DFT results

Mo₄Nb₂Ti [Cm], V(Ti)⁰ center, 28-atom cell, from the pure elements
functional: PBEsol
formation energy E_f: 3.1 eV

alpha-WSi₂, V(W)⁰ center, under -0.5% of biaxial strain in the (001) plane, 27-atom cell, W-rich
functional: PET-MAD-S 1.6 (machine-learned potential)
formation energy E_f: 3.6 eV